Calculated properties

amorphous HfO2 surface bearing 6.7 OH groups per nm², reaction SiMe2(nOct)(NMe2) → SiMe2(nOct)* + NMe2* (SiMe2(nOct)(NMe2) = (dimethylamino)dimethyl(octyl)silane), 2.39 nm² surface unit cell, gas-phase pressure of 10 Pa
functional: transition-state theory on optB88-vdW//r2SCAN+rVV10
remark: r2SCAN+rVV10 missed its lab check on sticking probabilities; includes a rearrangement of the surface; one patch of a glass that a learned potential made; other bonds change too; the product can fall back, so it assumes a further step that takes 1 s; with estimated vibrations
log10 of the net rate per site in s⁻¹, ignoring competing reactions (150 °C): -13.3
log10 of the net rate per site in s⁻¹, ignoring competing reactions (250 °C): -11.3
log10 of the net rate per site in s⁻¹, ignoring competing reactions (350 °C): -10.3
log10 of the net rate per site in s⁻¹, ignoring competing reactions (450 °C): -11.3